Calculated properties

At the BLYP level, a (112̄0)-oriented BiLi₂NbO₆ surface (space group R3̄, rhombohedral) (5.3 Å thick film) (remark: doubtful: it includes the strain energy of another functional's geometry) shows a surface energy of 0.65 J/m2. According to DFT-PBEsol, a (100)-oriented ordered Si₁.₅Ge₀.₅C surface (space group I4̄m2, tetragonal) (4.9 Å thick film) has a surface energy of 1.56 J/m2. At the DFT-PBE level, a (010)-oriented MnNb surface (space group Cmmm, orthorhombic) (6.8 Å thick film) shows a surface energy of 1.93 J/m2. According to PBE+D3(BJ), a (112̄0)-oriented BeCdSeTe surface (space group P3m1, trigonal) (8.3 Å thick film) (remark: doubtful: it includes the strain energy of another functional's geometry) has a surface energy of 0.47 J/m2. According to DFT-PBE, a (112̄0)-oriented ordered K₂Se₀.₅Te₀.₅ surface (space group R3̄m, rhombohedral) (11.1 Å thick film) (remark: doubtful: it includes the strain energy of another functional's geometry) has a surface energy of 0.22 J/m2. At the DFT-PBEsol level, a (010)-oriented ordered LiCl₀.₇₅Br₀.₂₅ surface (space group C2/m, monoclinic) (9.1 Å thick film) shows a surface energy of 0.35 J/m2. At the DFT-PBEsol level, the (11-20) surface of LaAgO2 (space group R-3m) (3.8 Å film) shows a surface energy of 0.65 J/m2. At the DFT-PBEsol level, the (11-20) surface of AuAgIn (space group R3m) (6.2 Å film) shows a surface energy of 0.66 J/m2. According to MACE-MPA-0 (machine-learned potential), a (010)-oriented ORb surface (space group Immm, orthorhombic) (11.9 Å thick film) has a surface energy of 0.27 J/m2. According to PBEsol+D3(BJ), a (101̄0)-oriented AlAs₆Ga₃In₂ surface (space group P31m, trigonal) (12.3 Å thick film) (remark: doubtful: it includes the strain energy of another functional's geometry) has a surface energy of 0.79 J/m2. According to revPBE+D3(BJ), a (112̄0)-oriented BiNaS₂ surface (space group R3̄m, rhombohedral) (4.1 Å thick film) (remark: doubtful: it includes the strain energy of another functional's geometry) has a surface energy of 0.57 J/m2. According to PET-OMat-S (machine-learned potential), a (112̄0)-oriented AlAsInSb surface (space group R3m, rhombohedral) (4.3 Å thick film) has a surface energy of 0.41 J/m2. According to WC, a (001)-oriented rock-salt CV surface (10.3 Å thick film) (remark: doubtful: it includes the strain energy of another functional's geometry) has a surface energy of 1.51 J/m2. When CV (Fm-3m) is measured, the mean surface energy is 1.35 J/m². At the LAK level, a (110)-oriented CNa surface (space group I4₁/acd, tetragonal) (4.8 Å thick film) (remark: doubtful: it includes the strain energy of another functional's geometry) shows a surface energy of 0.48 J/m2. According to DFT-PBEsol, the (010) surface of FeCoB2 (space group Pmc21) (7.8 Å film) has a surface energy of 3.50 J/m2. According to DFT-PBE, a (112̄0)-oriented AlAsBiIn surface (space group R3m, rhombohedral) (6.7 Å thick film) has a surface energy of 0.42 J/m2. According to DFT-r2SCAN, a (112̄0)-oriented Cd₃MgS₂Te₂ surface (space group R3m, rhombohedral) (6.5 Å thick film) (remark: doubtful: it includes the strain energy of another functional's geometry) has a surface energy of 0.34 J/m2. At the MACE-MPA-0 (machine-learned potential) level, the (11-20) surface of TaNbCN (space group P3m1) (9.0 Å film) shows a surface energy of 2.39 J/m2. According to PBE+D3, a (112̄0)-oriented ordered In₀.₅Ga₀.₅P surface (space group P3m1, trigonal) (4.0 Å thick film) (remark: doubtful: it includes the strain energy of another functional's geometry) has a surface energy of 0.64 J/m2. According to PET-OMAD-S (machine-learned potential), a (100)-oriented TiW₃ surface (space group C2/m, monoclinic) (13.4 Å thick film) has a surface energy of 3.16 J/m2. At the SevenNet-0 (machine-learned potential) level, the (100) surface of LaAlO3 (space group I4/mcm) (10.8 Å film) shows a surface energy of 1.18 J/m2. According to PET-OMat-S (machine-learned potential), a (100)-oriented IrSbTe surface (space group Pca2₁, orthorhombic) (16.0 Å thick film) has a surface energy of 0.94 J/m2. At the SevenNet-0 (machine-learned potential) level, a (112̄0)-oriented ClKO₃ phase II surface (17.1 Å thick film) shows a surface energy of 0.12 J/m2. According to vdW-DF-cx, a (111)-oriented Ga₃Li surface (space group Pm3̄m, cubic) (9.3 Å thick film) (remark: doubtful: it includes the strain energy of another functional's geometry) has a surface energy of 0.70 J/m2. According to DFT-PBE, a (112̄0)-oriented ClI₂Na₃ surface (space group P3̄m1, trigonal) (6.6 Å thick film) has a surface energy of 0.21 J/m2. According to DFT-PBE, a (100)-oriented NiPdSi₂ surface (space group Pmn2₁, orthorhombic) (8.5 Å thick film) (remark: doubtful: it includes the strain energy of another functional's geometry) has a surface energy of 1.54 J/m2. According to DFT-PBE, a (101̄0)-oriented hcp Sc surface (5.7 Å thick film) (remark: doubtful: it includes the strain energy of another functional's geometry) has a surface energy of 1.14 J/m2. According to DFT-PBEsol, the (010) surface of InGaAl2S6 (space group Cm) (3.7 Å film) has a surface energy of 0.46 J/m2. According to SevenNet-l3i5 (machine-learned potential), a (010)-oriented ordered Ga₀.₄Al₀.₆ surface (space group C2/m, monoclinic) (5.9 Å thick film) has a surface energy of 0.56 J/m2. According to optB88-vdW, the (010) surface of HfTiSi4 (space group Amm2) (5.4 Å film) (remark: doubtful: it includes the strain energy of another functional's geometry) has a surface energy of 2.17 J/m2. At the SevenNet-0 (machine-learned potential) level, a (110)-oriented BiHfPt surface (space group I4mm, tetragonal) (9.7 Å thick film) shows a surface energy of 0.73 J/m2. According to DFT (LDA), a (001)-oriented Bi₂Ni₃Sn₂ surface (space group C2/m, monoclinic) (10.4 Å thick film) has a surface energy of 0.81 J/m2.